r²SCAN run on Ni substituting for Al at the Σ5 (310)[001] symmetric tilt grain boundary in CsCl-type NiAl, substituting for Al 1.3 Å from the boundary plane, one antisite atom per 0.78 nm² (remark: not checked against measurements) finished: E_seg relative to a substitutional site in bulk NiAl (negative if bound) = -0.61 eV
r²SCAN run on Al substituting for Ni at the coincidence interface of NiAl(110) with bcc Ta(110), substituting on the most open Ni site, one antisite atom per 0.70 nm², matched at 2:3 surface cells, rotated by 0°, Ta strained by 0.1% and 0.1% (remark: not checked against measurements; an idealized interface, with no sites tried inside the Ta) finished: E_seg relative to a substitutional site in bulk NiAl (negative if bound) = -0.43 eV
r²SCAN run on Ni substituting for Al at the coincidence interface of NiAl(110) with O-terminated α-quartz SiO2(0001), substituting on the most compressed Al site, one antisite atom per 1.74 nm², matched at 15:8 surface cells, rotated by 30°, SiO2 strained by 2.9% and 0.8% (remark: not checked against measurements; an idealized interface, with no sites tried inside the SiO2; the partner has distorted) finished: E_seg relative to a substitutional site in bulk NiAl (negative if bound) = 1.54 eV
RPBE run on Cl substituting for Al at the coincidence interface of NiAl(110) with Ru(0001), one solute atom per 0.93 nm², matched at 8:15 surface cells, rotated by 30°, Ru strained by -0.2% and -2.2% (remark: not checked against measurements; an idealized interface, with no sites tried inside the Ru) finished: E_seg,min (from a substitutional site in bulk NiAl, negative if bound) = -0.63 eV